DFT results

With DFT (r2SCAN), we obtain for the complex formed by aluminum on the gallium site and an oxygen interstitial (Al_Ga–Oᵢ) in indium gallium zinc oxide [P2/m] (Ga and Zn ordered in rows, charge -2, atom: Ga with 5 O at 1.87 to 1.97 Å, 1.9 Å from the defect) a Ga Bader charge q (ground state) of 1.92 e and a change in Ga Bader charge relative to the perfect crystal of -0.01 e.